[PET-OMat-S (machine-learned potential)] Hg3MgSeTe3 [R3m, rhombohedral]: volume = 34.8 Å³ per atom